WSnO4 [Pnna], +1.2% biaxial strain in the (010) plane
functional: DFT-r2SCAN
strain energy: 1.571 meV/atom
mean in-plane stress (negative in compression): 1.802 GPa

potassium arsenide (K₃As) [Fm-3m], +2% isotropic strain within the (110) plane
functional: DFT (LDA)
strain energy: 3.001 meV/atom
mean in-plane stress (negative in compression): 0.765 GPa

Co4Pd [Cmcm], -3% uniaxial strain along [100]
functional: SevenNet-l3i5 (machine-learned potential)
strain energy: 4.572 meV/atom
tension-positive uniaxial stress: -4.354 GPa

cadmium nickel oxide (CdNi₃O₄) [C2/m], [100]–[001] shear strain: +1.5%
functional: SevenNet-l3i5 (machine-learned potential)
strain energy: 0.372 meV/atom
shear stress: 0.793 GPa